Q: What does PBEsol ΔSCF on r2SCAN geometries give for Au on Si's site next to S on Si's site in diamond cubic Si (Fd-3m) (charge -1, atom: Au with 3 Si at 2.34 Å and 1 S at 2.73 Å, part of the defect) (remark: such values missed their lab check, which had only other elements; the reference defect: the ground state's spin is unsure; one k-point can split like atoms by about 0.3 eV; the frozen core may make Au's shifts too large; less sure, as charge may have moved towards the hole)?
A: The Au 4f BE shift referenced to the gold-on-silicon defect with charge -1 is -0.78 eV.

Task: estimate the r2SCAN ΔSCF result for interstitial Au in monoclinic HfO2 (P21/c) (charge +3, atom: Au with 4 O at 1.98 to 1.99 Å and 2 Hf at 2.64 Å, part of the defect) (remark: such values missed their lab check, which had only other elements; the frozen core may make Au's shifts too large).
Answer: Au 4f BE shift referenced to the gold-on-hafnium defect with charge -3 4.62 eV, initial-state term of ΔEB(Au 4f) (reference: Au on the Hf site, defect charge -3) 5.20 eV and final-state contribution to the Au 4f core-level shift relative to Au on the Hf site in charge state -3 -0.58 eV